Computed values

formula, case, theory, remark, result
reaction MoH2(Cp)* → MoH2* + (Cp)* on Si-terminated tetragonal MoSi2(112), -, harmonic transition-state theory on optB88-vdW//rev-vdW-DF2, the same calculation in rev-vdW-DF2 missed its lab check on barriers; the surface itself rearranges; a much lower path may exist; the saddle is mainly another motion than the bond's breaking, base-10 logarithm of the per-site reverse rate constant in s⁻¹ at 300 °C and unit coverages 5.5
reaction Ru(PhEt)(chd)* → Ru(chd)* + PhEt* on Ru(10-15), "PhEt: ethylbenzene, chd: 1,3-cyclohexadiene", harmonic transition-state theory on RPBE//rev-vdW-DF2, "the barrier may be too low, as DFT didn't follow the whole path", base-10 logarithm of the per-site reverse rate constant in s⁻¹ at 300 °C and unit coverages 6.0; log10 of the reaction probability per incident gas molecule at 300 °C 0.0
"cleavage of fluorine from surface-bound Al(CH3)2ClF, with Al(CH3)2Cl and F both staying adsorbed, on Al3Ti(110) terminated by aluminum", -, harmonic transition-state theory on RPBE//rev-vdW-DF2, an adsorbate has partly split, base-10 logarithm of the per-site reverse rate constant in s⁻¹ at 300 °C and unit coverages 10.3
TaH* dissociation to Ta* and H* on the Si-terminated TaSi2(10-12) surface, -, harmonic transition-state theory on r2SCAN+rVV10//rev-vdW-DF2, the same calculation in rev-vdW-DF2 missed its lab check on barriers, base-10 logarithm of the per-site reverse rate constant in s⁻¹ at 300 °C and unit coverages 10.1
reaction Ir(C2H4)2(Cp)* → Ir(C2H4)(Cp)* + C2H4* on Ir(111), -, harmonic transition-state theory on RPBE//rev-vdW-DF2, "only an estimate, as no saddle converged", base-10 logarithm of the per-site reverse rate constant in s⁻¹ at 300 °C and unit coverages -9.6; log10 of the reaction probability per incident gas molecule at 300 °C -18.1
the reaction MoCl5* → MoCl4* + Cl* on Mo(110) precovered with 23.2 B per nm², 1.12 nm² cell, harmonic transition-state theory on r2SCAN+rVV10//rev-vdW-DF2, the same calculation in rev-vdW-DF2 missed its lab check on clean surfaces' barriers; an adsorbed state may be short-lived; the saddle is mainly another motion than the bond's breaking; further bonds break past the saddle, base-10 logarithm of the per-site reverse rate constant in s⁻¹ at 300 °C and unit coverages -16.5
"fragmentation of surface-bound SiI2N(C(CH3)(NCH3))(CH3) into SiI2 and N,N'-dimethylacetamidinate (Me-amd) adsorbates on δ-Ni2Si(100) with nickel termination (lattice constants b < a < c)", "Me-amd: N,N'-dimethylacetamidinate", harmonic transition-state theory on RPBE//rev-vdW-DF2, "a bond is so stretched that an adsorbate may be little more than its pieces; the barrier may be too low, as DFT didn't follow the whole path", base-10 logarithm of the per-site reverse rate constant in s⁻¹ at 300 °C and unit coverages 6.8
"loss of one H atom from adsorbed SiH3I to the Si/Ti-terminated Ti5Si3(0001) surface, leaving SiH2I* and H*", -, harmonic transition-state theory on optB88-vdW//rev-vdW-DF2, "the same calculation in rev-vdW-DF2 missed its lab check on barriers; the program warned about an electronic state; the barrier may be too low, as DFT didn't follow the whole path; it probably has a faster way to split", base-10 logarithm of the per-site reverse rate constant in s⁻¹ at 300 °C and unit coverages 0.9; log10 of the reaction probability per incident gas molecule at 300 °C 0.0
the reaction OSiO* → SiO* + O* on Al/Ir-terminated IrAl(110), -, harmonic transition-state theory on RPBE//rev-vdW-DF2, a pose that displaces a surface atom is lower, base-10 logarithm of the per-site reverse rate constant in s⁻¹ at 300 °C and unit coverages 5.1
the reaction TiI4* + SiI3* → TiI3* + SiI4* on Si-terminated C49-TiSi2(021) (axes a < c < b), -, harmonic transition-state theory on r2SCAN+rVV10//rev-vdW-DF2, "the same calculation in rev-vdW-DF2 missed its lab check on barriers; close to its periodic image, so may depend on the cell's size; further bonds break past the saddle", base-10 logarithm of the per-site reverse rate constant in s⁻¹ at 300 °C and unit coverages 13.1
the reaction AlI2* + NiCl2* → AlClI2* + NiCl* on Al/Ni-terminated NiAl(110), -, harmonic transition-state theory on RPBE//rev-vdW-DF2, a pose with a barely broken bond is lower; further bonds break past the saddle, base-10 logarithm of the per-site reverse rate constant in s⁻¹ at 300 °C and unit coverages 7.7
dissociation of adsorbed SiHI2 into SiI2* and H* on Si-terminated t-WSi2(112) (tetragonal), -, harmonic transition-state theory on r2SCAN+rVV10//rev-vdW-DF2, "the same calculation in rev-vdW-DF2 missed its lab check on barriers; a pose with a barely broken bond is lower; no saddle, as the path falls straight to the products", base-10 logarithm of the per-site reverse rate constant in s⁻¹ at 300 °C and unit coverages 5.1
reaction SiH2SiH2* → 2 SiH2* on Co/Si-terminated CoSi(100) precovered with 12.8 Si per nm², 1.17 nm² surface supercell, harmonic transition-state theory on rev-vdW-DF2, this method missed its lab check on clean surfaces' barriers, base-10 logarithm of the per-site reverse rate constant in s⁻¹ at 300 °C and unit coverages 4.7
reaction W((CH3)3CN)2* + O* → W(CH3C(CH2)(CH3)N)((CH3)3CN)* + OH* on W(110), -, harmonic transition-state theory on optB88-vdW//rev-vdW-DF2, the same calculation in rev-vdW-DF2 missed its lab check on barriers; a ligand is bound by another atom than usual, base-10 logarithm of the per-site reverse rate constant in s⁻¹ at 300 °C and unit coverages 5.5
reaction Mo((CH3)3CN)2(NH)* → Mo((CH3)3CN)2* + NH* on Mo/N-terminated β-Mo2N(001), -, harmonic transition-state theory on optB88-vdW//rev-vdW-DF2, the same calculation in rev-vdW-DF2 missed its lab check on barriers; the program warned about an electronic state, base-10 logarithm of the per-site reverse rate constant in s⁻¹ at 300 °C and unit coverages -0.2
CoH(PF3)* dissociation to Co(PF3)* + H* at the (0001) surface of cobalt, -, harmonic transition-state theory on rev-vdW-DF2, this method missed its lab check on barriers; a bond is so stretched that an adsorbate may be little more than its pieces; a ligand is bound by another atom than usual, base-10 logarithm of the per-site reverse rate constant in s⁻¹ at 300 °C and unit coverages 11.5